First-principles data

| Crystal | Case | Method | Remark | Relative weight of the specified vibration in the band [%] |
|---|---|---|---|---|
| a-InGaZnO4 terminated by OH at an areal density of 6.9 nm⁻² | band of the Ga-O stretch of O bonded to three Ga and Zn (mixed with the Zn-O stretch of O bonded to three Ga and Zn; one mode per cell) at the reacting site before the step O-GaMe2* + H2O → O-GaMe(OH)* + CH4 (earlier: GaMe3 binds at O-H and loses Me as CH4), simulation cell of 1.2 nm² | r2SCAN+rVV10 | one small patch, and a learned potential made the glass; less sure, as it couples to atoms that were held | 50 |
| surface-hydroxylated α-Al2O3(0001) with bridge-bonded OH at an areal density of 15.3 nm⁻² | band of the antisymmetric deformation of CH3 bonded to C (mixed with the scissor of CH2 bonded to two C; 2 modes per cell) at the reacting site after the step O-H* + Si(nPr)Cl3 → O-Si(nPr)Cl2* + HCl, simulation cell of 1.4 nm² | r2SCAN+rVV10 | the product may have lower forms | 72 |